Relaxed structures from a DFT study of Al on Zn's site at the threading edge (a-type) dislocation in ZnO (P63mc)

They can include metastable forms and reference structures, such as a clean host or a free molecule. Learned potentials proposed many of the starting structures, and made any amorphous part.

The defect in the perfect supercell (AlO336Zn335), relaxed in r2SCAN:
672
Lattice="17.7938 -19.6126 0 21.0291 19.6126 0 0 0 10.4225" pbc="T T T"
Al 17.794 -17.746 0.021
Zn 16.167 -14.948 0.016
Zn 19.422 -14.948 0.016
Zn 17.794 -12.135 0.005
Zn 1.609 -0.942 0.017
Zn 4.859 -0.938 0.005
Zn 33.964 -0.937 0.005
Zn 37.213 -0.94 0.016
Zn 3.237 1.878 0.016
Zn 35.586 1.879 0.016
O 17.794 -17.745 1.815
O 16.183 -14.959 1.984
O 19.405 -14.959 1.984
O 22.639 -14.948 1.976
O 14.566 -12.151 1.971
O 17.794 -12.151 1.981
O 21.021 -12.151 1.971
O 11.327 -12.144 1.966
O 24.26 -12.144 1.966
O 9.707 -9.34 1.963
O 12.944 -9.345 1.965
O 16.177 -9.344 1.968
O 19.41 -9.344 1.968
O 22.643 -9.345 1.964
O 25.88 -9.341 1.962
O 8.088 -6.537 1.963
O 11.324 -6.539 1.962
O 14.559 -6.54 1.963
O 17.794 -6.54 1.963
O 21.028 -6.54 1.962
O 24.263 -6.54 1.961
O 27.499 -6.538 1.961
O 30.736 -6.536 1.962
O 6.468 -3.733 1.968
O 9.704 -3.736 1.964
O 12.94 -3.736 1.961
O 16.176 -3.736 1.96
O 19.411 -3.736 1.96
O 22.646 -3.736 1.96
O 25.882 -3.736 1.96
O 29.119 -3.735 1.963
O 32.355 -3.732 1.968
O 1.608 -0.921 1.984
O 4.845 -0.93 1.981
O 8.084 -0.933 1.968
O 11.321 -0.934 1.962
O 14.557 -0.934 1.96
O 17.793 -0.934 1.959
O 21.029 -0.934 1.959
O 24.265 -0.934 1.959
O 27.501 -0.934 1.962
O 30.739 -0.933 1.968
O 33.978 -0.929 1.981
O 37.215 -0.92 1.983
O 3.219 1.869 1.984
O 6.458 1.866 1.971
O 9.699 1.867 1.964
O 12.938 1.868 1.96
O 16.175 1.868 1.958
O 19.411 1.868 1.958
O 22.648 1.868 1.958
O 25.885 1.868 1.96
O 29.123 1.867 1.964
O 32.365 1.866 1.971
O 35.604 1.87 1.984
O 8.084 4.668 1.966
O 11.321 4.67 1.961
O 14.557 4.67 1.959
O 17.793 4.67 1.958
O 21.029 4.67 1.958
O 24.266 4.67 1.959
O 27.502 4.67 1.962
O 30.739 4.668 1.966
O 33.977 4.665 1.976
O 9.703 7.471 1.962
O 12.94 7.472 1.96
O 16.176 7.473 1.959
O 19.412 7.473 1.959
O 22.647 7.473 1.959
O 25.883 7.472 1.96
O 29.119 7.471 1.962
O 11.323 10.274 1.961
O 14.559 10.276 1.961
O 17.794 10.276 1.961
O 21.029 10.276 1.961
O 24.264 10.276 1.962
O 27.5 10.275 1.962
O 16.178 13.081 1.964
O 19.412 13.08 1.966
O 22.646 13.08 1.966
O 25.88 13.081 1.964
O 17.798 15.889 1.971
O 21.029 15.886 1.976
O 24.26 15.888 1.971
Zn 14.55 -15.872 2.625
Zn 17.794 -15.87 2.62
Zn 21.038 -15.872 2.625
Zn 12.939 -13.072 2.599
Zn 16.176 -13.075 2.613
Zn 19.412 -13.075 2.613
Zn 22.648 -13.072 2.599
Zn 11.323 -10.273 2.592
Zn 14.559 -10.275 2.595
Zn 17.794 -10.271 2.599
Zn 21.028 -10.275 2.595
Zn 24.265 -10.273 2.591
Zn 27.5 -10.273 2.588
Zn 9.706 -7.472 2.59
Zn 12.941 -7.473 2.59
Zn 16.176 -7.471 2.591
Zn 19.411 -7.471 2.591
Zn 22.646 -7.473 2.589
Zn 25.881 -7.471 2.588
Zn 29.117 -7.471 2.588
Zn 4.852 -4.668 2.595
Zn 8.089 -4.67 2.592
Zn 11.324 -4.671 2.589
Zn 14.559 -4.669 2.588
Zn 17.794 -4.669 2.588
Zn 21.029 -4.669 2.587
Zn 24.264 -4.67 2.587
Zn 27.499 -4.67 2.588
Zn 30.734 -4.67 2.591
Zn 3.235 -1.869 2.613
Zn 6.473 -1.869 2.599
Zn 9.707 -1.869 2.591
Zn 12.941 -1.868 2.588
Zn 16.176 -1.867 2.586
Zn 19.411 -1.867 2.586
Zn 22.646 -1.867 2.586
Zn 25.881 -1.868 2.587
Zn 29.116 -1.868 2.591
Zn 32.35 -1.869 2.599
Zn 35.587 -1.868 2.612
Zn 1.625 0.929 2.62
Zn 4.853 0.934 2.613
Zn 8.087 0.934 2.595
Zn 11.322 0.934 2.589
Zn 14.558 0.935 2.586
Zn 17.794 0.935 2.585
Zn 21.029 0.935 2.585
Zn 24.265 0.934 2.586
Zn 27.5 0.934 2.589
Zn 30.736 0.934 2.595
Zn 33.97 0.934 2.612
Zn 37.199 0.93 2.62
Zn 6.474 3.736 2.599
Zn 9.707 3.736 2.591
Zn 12.941 3.736 2.587
Zn 16.176 3.736 2.586
Zn 19.411 3.736 2.585
Zn 22.647 3.736 2.586
Zn 25.881 3.736 2.587
Zn 29.116 3.736 2.591
Zn 32.349 3.736 2.599
Zn 8.089 6.538 2.592
Zn 11.324 6.538 2.588
Zn 14.559 6.538 2.586
Zn 17.794 6.538 2.586
Zn 21.029 6.538 2.586
Zn 24.264 6.538 2.587
Zn 27.499 6.538 2.588
Zn 30.733 6.538 2.592
Zn 12.941 9.34 2.587
Zn 16.176 9.339 2.587
Zn 19.411 9.339 2.588
Zn 22.646 9.339 2.588
Zn 25.882 9.339 2.588
Zn 29.116 9.34 2.589
Zn 14.559 12.142 2.589
Zn 17.793 12.14 2.591
Zn 21.029 12.14 2.592
Zn 24.265 12.14 2.591
Zn 27.498 12.142 2.59
Zn 16.177 14.944 2.595
Zn 19.41 14.94 2.599
Zn 22.648 14.94 2.599
Zn 21.028 17.735 2.625
O 14.566 -15.881 4.6
O 17.794 -15.894 4.581
O 21.022 -15.882 4.6
O 12.944 -13.078 4.577
O 16.179 -13.087 4.59
O 19.408 -13.087 4.59
O 22.643 -13.078 4.577
O 11.325 -10.275 4.57
O 14.561 -10.279 4.574
O 17.794 -10.277 4.577
O 21.026 -10.279 4.574
O 24.262 -10.275 4.57
O 27.498 -10.274 4.567
O 9.706 -7.472 4.568
O 12.942 -7.474 4.569
O 16.176 -7.473 4.57
O 19.411 -7.473 4.569
O 22.645 -7.474 4.568
O 25.881 -7.472 4.567
O 29.117 -7.471 4.567
O 4.85 -4.665 4.574
O 8.087 -4.669 4.57
O 11.323 -4.671 4.568
O 14.559 -4.67 4.567
O 17.794 -4.67 4.566
O 21.029 -4.67 4.566
O 24.264 -4.671 4.566
O 27.499 -4.67 4.567
O 30.736 -4.668 4.57
O 3.227 -1.859 4.59
O 6.468 -1.866 4.577
O 9.704 -1.868 4.57
O 12.94 -1.868 4.566
O 16.176 -1.868 4.565
O 19.411 -1.868 4.564
O 22.647 -1.868 4.565
O 25.882 -1.868 4.566
O 29.118 -1.867 4.569
O 32.355 -1.866 4.577
O 35.596 -1.859 4.589
O 1.603 0.942 4.581
O 4.841 0.937 4.59
O 8.082 0.934 4.573
O 11.32 0.934 4.568
O 14.557 0.935 4.565
O 17.793 0.935 4.564
O 21.029 0.935 4.564
O 24.265 0.934 4.565
O 27.502 0.934 4.567
O 30.741 0.935 4.573
O 33.981 0.937 4.59
O 37.22 0.942 4.581
O 6.466 3.734 4.577
O 9.703 3.735 4.569
O 12.939 3.736 4.566
O 16.175 3.737 4.564
O 19.411 3.737 4.564
O 22.647 3.737 4.564
O 25.883 3.736 4.566
O 29.119 3.735 4.569
O 32.356 3.734 4.577
O 8.085 6.536 4.57
O 11.322 6.538 4.566
O 14.558 6.538 4.565
O 17.794 6.539 4.564
O 21.029 6.539 4.564
O 24.265 6.539 4.565
O 27.501 6.538 4.567
O 30.737 6.537 4.571
O 12.941 9.341 4.566
O 16.176 9.341 4.566
O 19.411 9.341 4.566
O 22.647 9.341 4.566
O 25.882 9.341 4.567
O 29.118 9.34 4.568
O 14.559 12.144 4.568
O 17.794 12.144 4.569
O 21.029 12.144 4.57
O 24.264 12.144 4.57
O 27.499 12.143 4.569
O 16.179 14.948 4.573
O 19.412 14.948 4.577
O 22.646 14.947 4.577
O 21.029 17.753 4.6
Zn 17.794 -17.745 5.243
Zn 16.178 -14.943 5.226
Zn 19.409 -14.943 5.226
Zn 22.653 -14.939 5.208
Zn 11.321 -12.139 5.199
Zn 14.557 -12.14 5.207
Zn 17.794 -12.135 5.21
Zn 21.03 -12.14 5.207
Zn 24.266 -12.139 5.199
Zn 9.706 -9.339 5.196
Zn 12.941 -9.339 5.198
Zn 16.175 -9.336 5.2
Zn 19.412 -9.336 5.2
Zn 22.646 -9.339 5.197
Zn 25.882 -9.339 5.195
Zn 8.089 -6.539 5.196
Zn 11.325 -6.538 5.195
Zn 14.559 -6.536 5.195
Zn 17.794 -6.535 5.196
Zn 21.029 -6.536 5.195
Zn 24.263 -6.538 5.194
Zn 27.498 -6.538 5.194
Zn 30.733 -6.539 5.195
Zn 6.473 -3.738 5.201
Zn 9.708 -3.737 5.196
Zn 12.942 -3.735 5.194
Zn 16.177 -3.734 5.193
Zn 19.411 -3.734 5.193
Zn 22.646 -3.735 5.192
Zn 25.88 -3.736 5.193
Zn 29.115 -3.737 5.196
Zn 32.349 -3.738 5.2
Zn 1.619 -0.933 5.226
Zn 4.858 -0.937 5.21
Zn 8.092 -0.935 5.2
Zn 11.325 -0.934 5.195
Zn 14.559 -0.933 5.192
Zn 17.794 -0.933 5.191
Zn 21.029 -0.933 5.191
Zn 24.263 -0.933 5.192
Zn 27.497 -0.934 5.195
Zn 30.731 -0.935 5.2
Zn 33.965 -0.937 5.21
Zn 37.204 -0.933 5.226
Zn 3.235 1.866 5.226
Zn 6.473 1.868 5.207
Zn 9.706 1.868 5.197
Zn 12.941 1.868 5.193
Zn 16.176 1.869 5.191
Zn 19.411 1.869 5.191
Zn 22.647 1.868 5.191
Zn 25.882 1.868 5.193
Zn 29.116 1.867 5.197
Zn 32.35 1.868 5.207
Zn 35.588 1.866 5.226
Zn 8.091 4.67 5.199
Zn 11.324 4.67 5.194
Zn 14.559 4.67 5.192
Zn 17.794 4.67 5.191
Zn 21.029 4.67 5.191
Zn 24.264 4.67 5.192
Zn 27.498 4.67 5.194
Zn 30.732 4.671 5.199
Zn 33.964 4.673 5.208
Zn 9.706 7.472 5.195
Zn 12.941 7.472 5.193
Zn 16.176 7.472 5.192
Zn 19.411 7.471 5.192
Zn 22.646 7.471 5.192
Zn 25.882 7.472 5.193
Zn 29.116 7.472 5.195
Zn 11.323 10.273 5.193
Zn 14.558 10.274 5.193
Zn 17.793 10.273 5.194
Zn 21.029 10.272 5.194
Zn 24.265 10.273 5.194
Zn 27.5 10.274 5.195
Zn 16.175 13.075 5.197
Zn 19.411 13.072 5.199
Zn 22.647 13.072 5.199
Zn 25.883 13.075 5.197
Zn 17.793 15.875 5.206
Zn 21.029 15.869 5.208
Zn 24.265 15.874 5.207
O 17.794 -17.745 7.22
O 16.19 -14.954 7.213
O 19.398 -14.954 7.213
O 22.644 -14.945 7.187
O 11.325 -12.143 7.178
O 14.562 -12.148 7.187
O 17.794 -12.143 7.189
O 21.025 -12.147 7.186
O 24.262 -12.143 7.178
O 9.706 -9.34 7.174
O 12.943 -9.343 7.177
O 16.176 -9.342 7.179
O 19.411 -9.342 7.179
O 22.644 -9.343 7.176
O 25.881 -9.341 7.173
O 8.088 -6.538 7.175
O 11.324 -6.539 7.174
O 14.558 -6.539 7.174
O 17.794 -6.539 7.174
O 21.029 -6.539 7.173
O 24.263 -6.539 7.172
O 27.499 -6.538 7.172
O 30.735 -6.537 7.173
O 6.469 -3.735 7.179
O 9.705 -3.736 7.175
O 12.94 -3.736 7.173
O 16.176 -3.736 7.172
O 19.411 -3.736 7.171
O 22.647 -3.736 7.171
O 25.882 -3.736 7.172
O 29.118 -3.735 7.174
O 32.354 -3.735 7.179
O 1.616 -0.918 7.213
O 4.852 -0.933 7.189
O 8.086 -0.933 7.179
O 11.322 -0.933 7.173
O 14.558 -0.934 7.171
O 17.793 -0.934 7.17
O 21.029 -0.934 7.17
O 24.265 -0.934 7.171
O 27.5 -0.934 7.173
O 30.736 -0.933 7.179
O 33.971 -0.933 7.188
O 37.207 -0.917 7.213
O 3.22 1.861 7.213
O 6.464 1.867 7.186
O 9.702 1.868 7.176
O 12.939 1.868 7.172
O 16.175 1.868 7.17
O 19.411 1.868 7.169
O 22.648 1.868 7.17
O 25.884 1.868 7.172
O 29.121 1.868 7.176
O 32.359 1.867 7.186
O 35.603 1.861 7.213
O 8.085 4.669 7.178
O 11.322 4.67 7.173
O 14.558 4.67 7.17
O 17.793 4.67 7.17
O 21.029 4.67 7.17
O 24.265 4.67 7.171
O 27.501 4.67 7.173
O 30.737 4.669 7.178
O 33.973 4.668 7.187
O 9.704 7.471 7.173
O 12.94 7.472 7.171
O 16.176 7.473 7.17
O 19.411 7.473 7.17
O 22.647 7.473 7.171
O 25.883 7.472 7.172
O 29.118 7.472 7.174
O 11.323 10.273 7.172
O 14.559 10.275 7.172
O 17.794 10.275 7.172
O 21.029 10.275 7.173
O 24.264 10.275 7.173
O 27.499 10.275 7.173
O 16.177 13.079 7.176
O 19.412 13.078 7.178
O 22.646 13.078 7.178
O 25.881 13.078 7.176
O 17.797 15.883 7.186
O 21.029 15.88 7.187
O 24.261 15.883 7.186
Zn 14.549 -15.871 7.815
Zn 17.794 -15.878 7.83
Zn 21.039 -15.872 7.815
Zn 12.937 -13.071 7.811
Zn 16.177 -13.067 7.814
Zn 19.411 -13.067 7.814
Zn 22.651 -13.071 7.811
Zn 11.322 -10.272 7.803
Zn 14.558 -10.271 7.807
Zn 17.794 -10.267 7.809
Zn 21.029 -10.271 7.807
Zn 24.265 -10.272 7.803
Zn 27.5 -10.273 7.8
Zn 9.706 -7.472 7.801
Zn 12.941 -7.472 7.802
Zn 16.176 -7.469 7.802
Zn 19.412 -7.469 7.802
Zn 22.646 -7.471 7.801
Zn 25.882 -7.471 7.8
Zn 29.116 -7.472 7.8
Zn 4.855 -4.671 7.807
Zn 8.09 -4.672 7.803
Zn 11.325 -4.671 7.801
Zn 14.559 -4.669 7.8
Zn 17.794 -4.668 7.799
Zn 21.029 -4.668 7.799
Zn 24.263 -4.67 7.799
Zn 27.498 -4.67 7.8
Zn 30.732 -4.671 7.802
Zn 3.243 -1.872 7.814
Zn 6.477 -1.872 7.809
Zn 9.709 -1.869 7.802
Zn 12.942 -1.868 7.799
Zn 16.177 -1.867 7.798
Zn 19.411 -1.867 7.797
Zn 22.646 -1.867 7.798
Zn 25.88 -1.868 7.799
Zn 29.114 -1.869 7.802
Zn 32.346 -1.871 7.808
Zn 35.58 -1.872 7.814
Zn 1.618 0.933 7.83
Zn 4.86 0.929 7.814
Zn 8.091 0.933 7.807
Zn 11.324 0.934 7.801
Zn 14.559 0.935 7.798
Zn 17.794 0.935 7.797
Zn 21.029 0.935 7.797
Zn 24.264 0.934 7.798
Zn 27.499 0.934 7.801
Zn 30.732 0.933 7.807
Zn 33.963 0.929 7.814
Zn 37.206 0.934 7.828
Zn 6.476 3.737 7.811
Zn 9.708 3.736 7.802
Zn 12.942 3.736 7.799
Zn 16.176 3.736 7.797
Zn 19.411 3.736 7.797
Zn 22.646 3.736 7.797
Zn 25.881 3.736 7.799
Zn 29.115 3.736 7.803
Zn 32.347 3.737 7.811
Zn 8.09 6.539 7.804
Zn 11.325 6.538 7.8
Zn 14.559 6.538 7.798
Zn 17.794 6.537 7.797
Zn 21.029 6.537 7.797
Zn 24.264 6.537 7.798
Zn 27.498 6.538 7.8
Zn 30.732 6.539 7.804
Zn 12.941 9.34 7.799
Zn 16.176 9.339 7.799
Zn 19.411 9.338 7.799
Zn 22.646 9.338 7.8
Zn 25.882 9.339 7.8
Zn 29.116 9.34 7.801
Zn 14.558 12.141 7.801
Zn 17.793 12.139 7.802
Zn 21.029 12.138 7.803
Zn 24.265 12.139 7.803
Zn 27.499 12.141 7.802
Zn 16.174 14.941 7.806
Zn 19.41 14.937 7.81
Zn 22.648 14.937 7.811
Zn 21.029 17.734 7.815
O 14.573 -15.885 9.796
O 21.015 -15.886 9.796
O 12.951 -13.082 9.79
O 16.194 -13.108 9.797
O 19.393 -13.108 9.796
O 22.637 -13.082 9.789
O 11.327 -10.277 9.782
O 14.566 -10.287 9.786
O 17.794 -10.282 9.788
O 21.021 -10.287 9.786
O 24.259 -10.277 9.781
O 27.497 -10.275 9.779
O 9.707 -7.472 9.78
O 12.944 -7.477 9.78
O 16.177 -7.475 9.781
O 19.41 -7.475 9.781
O 22.643 -7.477 9.78
O 25.88 -7.473 9.778
O 29.117 -7.471 9.778
O 4.846 -4.657 9.786
O 8.086 -4.668 9.782
O 11.323 -4.672 9.779
O 14.559 -4.671 9.778
O 17.794 -4.671 9.778
O 21.028 -4.671 9.777
O 24.263 -4.672 9.777
O 27.499 -4.67 9.778
O 30.736 -4.667 9.781
O 6.464 -1.864 9.788
O 9.703 -1.868 9.781
O 12.939 -1.868 9.778
O 16.175 -1.868 9.776
O 19.411 -1.868 9.776
O 22.647 -1.868 9.776
O 25.883 -1.868 9.777
O 29.12 -1.867 9.781
O 32.359 -1.864 9.788
O 3.216 -1.836 9.796
O 35.606 -1.836 9.796
O 4.816 0.934 9.796
O 8.074 0.934 9.786
O 11.317 0.934 9.779
O 14.556 0.935 9.777
O 17.793 0.935 9.775
O 21.03 0.935 9.775
O 24.267 0.935 9.776
O 27.506 0.934 9.779
O 30.749 0.934 9.786
O 34.007 0.935 9.796
O 6.46 3.73 9.789
O 9.7 3.734 9.781
O 12.938 3.736 9.777
O 16.175 3.737 9.776
O 19.411 3.737 9.775
O 22.648 3.737 9.776
O 25.884 3.736 9.777
O 29.122 3.734 9.781
O 32.363 3.731 9.789
O 8.082 6.534 9.782
O 11.32 6.537 9.778
O 14.557 6.539 9.776
O 17.794 6.54 9.776
O 21.029 6.54 9.776
O 24.266 6.539 9.777
O 27.502 6.537 9.779
O 30.74 6.535 9.783
O 12.941 9.341 9.777
O 16.176 9.342 9.777
O 19.412 9.343 9.778
O 22.647 9.343 9.778
O 25.883 9.342 9.778
O 29.118 9.34 9.78
O 14.561 12.147 9.78
O 17.794 12.147 9.781
O 21.029 12.149 9.782
O 24.264 12.147 9.781
O 27.497 12.146 9.78
O 16.183 14.956 9.786
O 19.412 14.955 9.789
O 22.646 14.955 9.789
O 21.029 17.761 9.795
O 17.794 -16.051 9.868
O 1.468 1.02 9.868
O 37.355 1.021 9.867
Zn 22.648 -14.942 10.421
Zn 11.326 -12.142 10.411
Zn 14.567 -12.148 10.416
Zn 21.02 -12.148 10.416
Zn 24.262 -12.142 10.41
Zn 9.707 -9.34 10.407
Zn 12.945 -9.343 10.409
Zn 16.177 -9.337 10.413
Zn 19.411 -9.337 10.413
Zn 22.642 -9.343 10.408
Zn 25.88 -9.34 10.406
Zn 8.09 -6.539 10.407
Zn 11.326 -6.54 10.406
Zn 14.559 -6.537 10.407
Zn 17.794 -6.536 10.407
Zn 21.029 -6.536 10.406
Zn 24.262 -6.539 10.405
Zn 27.498 -6.538 10.405
Zn 30.733 -6.538 10.406
Zn 6.474 -3.737 10.413
Zn 9.708 -3.737 10.408
Zn 12.942 -3.736 10.406
Zn 16.176 -3.734 10.405
Zn 19.411 -3.734 10.404
Zn 22.646 -3.735 10.404
Zn 25.88 -3.736 10.405
Zn 29.115 -3.737 10.407
Zn 32.349 -3.737 10.412
Zn 8.091 -0.936 10.413
Zn 11.324 -0.934 10.407
Zn 14.559 -0.933 10.404
Zn 17.794 -0.933 10.403
Zn 21.029 -0.933 10.403
Zn 24.264 -0.933 10.404
Zn 27.498 -0.934 10.406
Zn 30.732 -0.936 10.412
Zn 6.461 1.863 10.416
Zn 9.701 1.867 10.408
Zn 12.939 1.868 10.404
Zn 16.175 1.869 10.403
Zn 19.411 1.869 10.402
Zn 22.647 1.868 10.403
Zn 25.884 1.868 10.404
Zn 29.121 1.866 10.408
Zn 32.362 1.864 10.416
Zn 8.087 4.668 10.41
Zn 11.322 4.669 10.405
Zn 14.558 4.67 10.403
Zn 17.794 4.67 10.402
Zn 21.029 4.671 10.402
Zn 24.265 4.67 10.403
Zn 27.501 4.669 10.406
Zn 30.736 4.668 10.41
Zn 33.968 4.67 10.421
Zn 9.704 7.471 10.406
Zn 12.94 7.472 10.404
Zn 16.176 7.473 10.403
Zn 19.411 7.473 10.403
Zn 22.647 7.473 10.403
Zn 25.883 7.472 10.404
Zn 29.118 7.472 10.406
Zn 11.322 10.273 10.405
Zn 14.558 10.275 10.405
Zn 17.793 10.275 10.405
Zn 21.029 10.275 10.405
Zn 24.265 10.275 10.406
Zn 27.5 10.275 10.406
Zn 16.177 13.08 10.408
Zn 19.41 13.077 10.41
Zn 22.648 13.077 10.41
Zn 25.881 13.08 10.409
Zn 17.795 15.887 10.416
Zn 21.029 15.875 10.42
Zn 24.263 15.887 10.416
